Computed values

formula	space group	system	functional	⁶⁷Zn quadrupolar coupling constant C_Q [MHz]	atomic spin population (Voronoi partitioning) [electrons]
wurtzite ZnO	P6_3mc	silver atom occupying a zinc lattice site, charge +1, spin 1, about Cs symmetry, nucleus: Zn with 4 O at 1.95 to 2.02 Å, 3.42 Å from the atom with the most spin, mean of 3 alike	DD-PBE0 on HSE06 geometries	12.0	0.003